DFT results

DFT-r2SCAN predicts that a (210)-oriented cubic Al1 Hf2 Nb1 surface (space group #225) has a surface formation energy of 2.11 J/m2.